DFT results

Formula & Symmetry & System & Functional & Remark & Result \\
\hline
Mn6AgNi & P4/mmm & - & GGA-PBEsol & doubtful & electronic density of states near the Fermi level (within about 0.2 eV) 1.170 states/eV per atom; spin polarization near EF 16.94 %; maximum site-projected spin moment 1.700 μB \\
Y2Mn2O7 & Fd-3m & non-spin-polarized & PBE+U & - & calculated Eg 0.00 eV \\
NiCuAl2 & P3m1 & - & SevenNet-0 (machine-learned potential) & - & V/N 13.5 Å³ per atom \\
Li4SrCS & P-6m2 & - & GGA-PBE & - & calculated minimum direct band gap 0.982 eV \\
Si4CSn3 & Pm & - & GGA-PBEsol & - & electronic density of states near the Fermi level (within about 0.2 eV) 0.204 states/eV per atom \\
TiPbS2Se2 & P3m1 & +0.75% isotropic strain within the (0001) plane & rev-vdW-DF2 & - & V/N 23.4 Å³ per atom \\
InGaSbAs & P3m1 & - & GGA-PBE & - & wavenumber of the lowest-lying optical phonon at the Brillouin zone centre (negative if imaginary) 39.33 cm⁻¹ \\
CrMoO6 & Amm2 & pressurized to 6 GPa & GGA-PBE & doubtful & lattice parameter a 6.921 angstrom; b-axis length 5.509 angstrom; unit-cell parameter c 5.566 angstrom; D_calc 3.817 g/cm3; nearest-neighbor distance averaged over all atoms 1.691 angstrom; mean Cr-site bond distance (CN = 6) 1.901 angstrom \\
TiTaNbC3 & P-3m1 & pressurized to 8 GPa & SCAN & - & calculated Eg 0.00 eV \\
CsTlCl3 & Fm-3m & +2% axial strain in the [110] direction & r²SCAN & doubtful & hole effective mass mh* harmonically averaged over directions 0.604 mₑ \\
ZrHf2N4 & R3m & - & PET-OMAD-S (machine-learned potential) & - & wavenumber of the lowest-lying optical phonon at the Brillouin zone centre (negative if imaginary) 71.22 cm⁻¹ \\
LuGa3 & Pm-3m & +1.5% uniaxial strain along [111] & GGA-PBE & without LO-TO splitting & top zone-centre optical mode 175 cm⁻¹ \\